First-principles data

| Crystal | Space group | Case | Functional | Remark | Result |
|---|---|---|---|---|---|
| reaction Ir(EtCp)(cod)* → Ir(cyclo[C(CHCH3)CHCHCHCH])(cod)* + H* on Ir(211) precovered with 7.7 NH per nm² | - | 1.82 nm² cell, cod: 1,5-cyclooctadiene | RPBE//rev-vdW-DF2 | the clean surface was searched harder than the layer; it binds differently on the clean surface | energy of the transition state less that on the clean surface, both relative to the gas 1.99 eV |
| gallium aluminum nitride (GaAl7N8) | Cm | Li_Ga defect, an ordered alloy | r2SCAN meta-GGA | - | distance from the Li atom to its nearest neighbour, N (charge -1) 1.95 Å; displacement of the Li atom from the lattice site (charge -1) 0.21 Å; distance from the Li atom to its nearest neighbour, N (charge -2) 2.00 Å; displacement of the Li atom from the lattice site (charge -2) 0.01 Å |
| monoclinic hafnium(IV) oxide | - | Nb_Hf–Zr_Hf complex, charge -1, spin 1, about C1 symmetry, nucleus: Zr with 7 O at 1.99 to 2.28 Å, part of the defect, 3.92 Å from the atom with the most spin | DD-PBE0 on HSE06 geometries | - | net spin on the atom (in its Voronoi cell) 0.021 electrons |
| interstitial O near the interface of HfO2/SiO2 on Si(110) | - | 0.7 Å into the amorphous SiO2 from interface 1, the upper (110) face of Si against SiO2, bonded to 2 Si at charge 0, bonded to 2 Si at charge -2, Fermi level at the VBM of Si, against O2 molecules | HISS | one site in one model; the defect moves or rebonds away from this site; not checked against measurements | formation energy (charge 0) -4.30 eV |
| bare Mo(110) | - | band of the C-H stretch of CH bonded to two C and Co (the higher in wavenumber of 2 such; 3 modes per cell) at the reacting site after the step CoCp(CO)2 → Co(C5H5)(CO)* + CO*, 1.1 nm² cell | DFT (PBEsol) | such values missed their lab check in r2SCAN+rVV10; the product may have lower forms | harmonic wavenumber (intensity-weighted mean) 3160 cm-1 |
| SiMe3(NHSiMe3) adsorbed on bare rutile TiO2(110) | - | coverage 0.87 per nm², intact | HSE06-D3//r2SCAN+rVV10 | not checked against measurements; depends on the slab's thickness | adsorption energy (negative if bound) -1.69 eV |
| CuAu-type InGaAs2 | - | Va_In–H_i complex, In and Ga in alternate (001) planes (the real alloy is mostly random), charge -1, Cs symmetry | r2SCAN meta-GGA | - | bond length H-As (at the defect, 64-site cell, one k-point) 1.518 Å; net spin moment 1 μB |
| clean Ru(0001) | - | band of the antisymmetric C-H stretch of CH2 bonded to C and Ru (one mode per cell) at the reacting site after the step Pt(MeCp)Me3 → C9H15Pt* + H* (Pt(MeCp)Me3 dissociates at a C-H bond of the ring's methyl), 1.0 nm² cell | rev-vdW-DF2 | such values missed their lab check in r2SCAN+rVV10; the product may have lower forms | harmonic wavenumber 3035 cm-1 |
| 2H-MoS2 | P63/mmc | Ru on Mo's site | HSE06 hybrid DFT | - | classical barrier to nonradiative capture (electron capture at charge +1) 0.85 eV; emission peak if radiative (electron capture at charge +1) 0.83 eV |
| yttrium-doped Hf0.25Zr0.75O2, monoclinic P21/c polymorph, 6.25% cation-site substitution, 1.56% of O sites vacant as compensation | - | stress-free, one quasi-random Zr23Hf7Y2O63 cell | DFT-LDA | not checked against measurements | mean optical permittivity 5.11 |
| non-crystalline In–Ga–Zn oxide with [In]:[Ga]:[Zn] = 2:3:1 | - | O atom (bonded to 2 In and 1 Ga at 1.87 to 2.15 Å), defect-free, quenched sample 6 | LAK on r2SCAN geometries | such values missed their lab check; a learned potential made the glass | quadrupole coupling C_Q of ¹⁷O 6.43 MHz |
| Al8SbAs7 | F-43m | interstitial K, an ordered alloy | HSE06 hybrid DFT | - | distance from the K atom to its nearest neighbour, Al (charge +1) 2.74 Å |